When Ra2FeRuO6 (space group R3m) is calculated with r2SCAN+U, the formation energy is -2.15 eV/atom. When CuCr2O7 (space group C2) is calculated with a learned potential, which relaxed it where DFT didn't, the volume, as a learned potential alone relaxes it is 13.52 Å³ per atom, the formation energy, as a learned potential alone relaxes it is -1.380 eV per atom and the energy above rivals, as a learned potential alone relaxes it is 33 meV per atom. We ran r2SCAN on Cs3Si2O3(OH)5 (space group Cm) and found that its theoretical band gap is 4.68 eV. When Li3Fe4P4 (space group P4mm) is calculated with r2SCAN, the net magnetic moment is 0.00 μB/atom. We ran r2SCAN+rVV10 on RbBeAs (space group P21/m) and found that its formation energy is -0.52 eV/atom. When Gd2YH4 (space group R-3m) is calculated with r2SCAN, the density is 6.17 g/cm³, the energy above competing phases is 33 meV/atom, the cohesive energy is 3.70 eV/atom and the states at Fermi level is 0.30 per eV per atom. When Cs4Pb9 (space group I4mm) is calculated with r2SCAN, the volume is 47.7 Å³/atom. We ran PBE on NbO-type molybdenum mononitride and found that its net magnetic moment is 0.00 μB/atom. We ran r2SCAN+U+rVV10 on Ti2Cl5 (space group Cm) and found that its theoretical least direct gap is 0.44 eV. When BaYb2NiO5 (space group Immm) is calculated with HSE06, the theoretical band gap is 3.62 eV. When RbKS (space group P-43m) is calculated with r2SCAN, the formation energy is -1.23 eV/atom. We ran r2SCAN+rVV10 on LiCuFe2Te4 (space group I-42m) and found that its volume is 27.0 Å³/atom.